CuReO4 (copper rhenium oxide) in C2, no. 5 | DFT-r2SCAN | computed minimum direct energy gap: 1.69 eV
OSiZr in P4/nmm, no. 129 | DFT-r2SCAN | mean atomic volume: 13 Å³/atom
TlAgSe (thallium silver selenide) in Pnma, no. 62 | vdW-DF-cx | mass per unit volume: 9.14 g/cc | energy relative to the most stable decomposition products: -17 meV atom⁻¹; vs experimental value: density 8.93 g/cm³ (TiNiSi type, X-ray diffraction)
VMnNi2Sb2 (vanadium manganese nickel antimonide) in R3m, no. 160 | r²SCAN+rVV10 | highest magnetic moment on any atom: 3.93 μB | saturation magnetization: 0.70 T | modulus of the electron spin polarization P(E_F): 98 % | E(lowest non-FM order) − E(FM): 60 meV per magnetic atom
Li4NbSe2Cl3 in R3m | HSE06+D3 | computed bandgap energy: 1.8 eV
SrAuSi in P63/mmc | DFT-r2SCAN | E_form: -0.7 eV per atom
HKMnO in Cmce, no. 64 | r²SCAN+rVV10 | E_form: -1.1 eV per atom
Ra2BiI in R-3m | r²SCAN+rVV10 | computed bandgap energy: 1.2 eV
PdPt2Cl6 (palladium platinum chloride) in P21/c, no. 14 | r²SCAN+rVV10 | E_form: -0.6 eV per atom
LuCo3B2 in P6/mmm, no spin | DFT-r2SCAN | mass per unit volume: 9.95 g/cc | cohesive energy: 5.58 eV per atom | DOS(E_F): 0.51 per eV per atom
Fe4Ga3AlO12 (iron gallium aluminum oxide) in Pm, no. 6 | r²SCAN+U | E_form: -2.1 eV per atom
Gd2Pd in Pnma | DFT-r2SCAN | highest magnetic moment on any atom: 7.23 μB | saturation magnetization: 2.31 T | modulus of the electron spin polarization P(E_F): 20 % | E(lowest non-FM order) − E(FM): 16 meV per magnetic atom